transition-state theory on rev-vdW-DF2//r2SCAN+rVV10 predicts that the reaction MoF6 → MoF5* + F* on clean amorphous HfO₂ (in-plane cell area 1.19 nm², pressure of the gas 10 Pa) (remark: this method missed its lab check on sticking probabilities; a higher saddle may lie on the way; a lower, reacted state exists; an upper limit; no saddle was found; one patch of a glass that a learned potential made) has a decadic logarithm of the reaction probability per incident molecule at 250 °C of 0.0.
transition-state theory on r2SCAN+rVV10 predicts that the reaction Mo(CO)6 → Mo(CO)5* + CO* at a full inhibitor layer of acetylacetone (enol) (bound by Hacac → C5H7O2* + ½ H2; 3.4 per nm²) on clean TiN(100) (in-plane cell area 1.78 nm², pressure of the gas 10 Pa) (remark: not checked against measurements; its electronic state is in doubt; with estimated vibrations) has an Arrhenius activation energy for reaction from the adsorbed state (250 °C) of 1.53 eV, a log10 of the attempt frequency for reaction from the adsorbed state in s⁻¹ at 250 °C of 10.6, a log10(k/s⁻¹) from the adsorbed state at 250 °C of -4.1 and a log₁₀ of the forward reaction rate per surface site (s⁻¹) at 250 °C, back reaction ignored of -13.8.
transition-state theory on optB88-vdW//r2SCAN+rVV10 predicts that bis(cyclopentadienyl)nickel adsorbed on methylated amorphous SiO₂ with 2.8 × 10¹⁴ Si-CH₃/cm² and 1.4 × 10¹⁴ OH/cm² (SiOCH model) (in-plane cell area 1.45 nm², pressure of the gas 10 Pa) (remark: not checked against measurements; one patch of a glass that a learned potential made; the slab may have a lower form) has a log10 of the equilibrium fractional coverage of the molecular (non-dissociated) precursor state at 250 °C, ignoring its reactions of -5.7.
transition-state theory on rev-vdW-DF2//r2SCAN+rVV10 predicts that the reaction MoCl5 → MoCl5* (between the inhibitors) at a full inhibitor layer of 1-octanethiol (bound by OctSH → C8H17S* + ½ H2; 6.1 per nm²), less one molecule per cell, on bare W(110) (1.48 nm² cell, gas at 10 Pa) (remark: not checked against measurements; from a constrained structure, not a true saddle; the adsorbed precursor is ionized, so this holds only at about one per cell; the inhibitors move aside, over an unknown barrier; the top may be a constrained point on the way into the layer; with estimated vibrations) has an Arrhenius activation energy for reaction from the adsorbed state (400 °C) of 0.86 eV and a log10(k/s⁻¹) from the adsorbed state at 400 °C of 5.7.